First-principles data

formula & symmetry & system & method & remark & result \\
\hline
Pd14AuBi & P4/mmm & neutral Bi-on-Pd antisite (site 5 of 5), 32-atom cell & DFT-r2SCAN & - & mean density of states in a window of roughly ±0.4 eV centred on E$_F$ 1.104 states/eV per atom \\
VMnFeCo & F$\bar{4}$3m, cubic & neutral missing Co atom, cell size N$_{atoms}$ = 32 & DFT-r2SCAN & doubtful & avg. 1NN radial relaxation around the defect (+ outward, − inward) -0.055 Å; largest displacement of a host atom 0.091 Å \\
BaPtAuBiSb & P21/m & (010) surface, 4.8 Å film & DFT-HSE06 & - & workfunction 3.16 eV \\
ordered Hf$_{0.5}$Ti$_{0.5}$Te$_2$ & P2/m, monoclinic & isolated sheet, 3-layer slab & rVV10 & - & calculated energy gap 0.00 eV \\